Relaxed structures from a DFT study of the aqueous cleavage of the Si-N bond of Si(NH2)2-NH in the ring Si(NH2)2NH(SiH2NH) (a cluster model of silicon nitride) by HF with H3O⁺; 3 further explicit waters, its parts already together

They can include metastable forms and fragments. Learned potentials proposed many of the starting structures.

An intermediate (1 F, 18 H, 4 N, 4 O and 2 Si atoms, charge +1, singlet), relaxed in B3LYP-D4 in a continuum of water:
29
pbc="F F F"
N 1.338 -1.831 -0.376
Si 1.372 -0.136 -0.083
N 0.554 -0.282 1.621
N 2.156 0.229 -1.963
Si 0.771 1.328 -2.284
N 0.219 0.99 -0.703
F 2.733 0.494 0.576
O -2.329 1.601 0.96
O -2.197 -1.13 1.041
O -0.261 2.345 2.617
O -1.356 -2.202 -1.328
H 1.946 -2.234 -1.087
H 1.27 -2.469 0.417
H 0.423 0.65 2.06
H -0.393 -0.7 1.559
H 3.082 0.667 -1.932
H -0.049 0.822 -3.404
H 1.22 2.711 -2.551
H -0.614 1.329 -0.22
H 1.095 -0.851 2.281
H -2.423 0.619 1.006
H -2.014 -1.581 0.177
H -3.228 1.96 0.984
H 2.238 -0.579 -2.589
H -2.793 -1.714 1.532
H 0.224 3.062 2.18
H -1.056 2.196 2.051
H -1.531 -3.146 -1.459
H -0.397 -2.147 -1.085
